{"formula": "reaction Ru(cod)(CO)3* → Ru(cod)(CO)2* + CO* on Ru(0001) precovered with 10.1 H per nm²", "case": "1.59 nm² cell, cod: 1,5-cyclooctadiene", "xc": "rev-vdW-DF2", "remark": "this method missed its lab check on clean surfaces' barriers; the search may have missed a lower arrangement of the layer", "energy of the transition state relative to the gas-phase reactant [eV]": -3.40}
{"formula": "the reaction H2O* → OH* + H* on Mo(321) precovered with 9.0 CO per nm²", "case": "1.11 nm² cell", "xc": "r2SCAN+rVV10//rev-vdW-DF2", "remark": "the same calculation in rev-vdW-DF2 missed its lab check on clean surfaces' barriers; the layer has a lower arrangement that the search missed; the layer rearranges into a higher form than its reference, and a lower one may exist; the search may have missed a lower arrangement of the layer; any barrier to entering the layer is left out", "energy of the transition state relative to the gas-phase reactant [eV]": -0.10}